Calculated properties

Formula  Space group  Theory  Remark  Mixing enthalpy with respect to P42/nmc HfO2 and P42/nmc TiO2 [meV atom⁻¹]
ordered Hf0.5Ti0.5O2  I41/a, tetragonal  PET-OMat-S+D3(BJ) (machine-learned potential)  doubtful: the cell and its end members may not have kept one structure  -57.48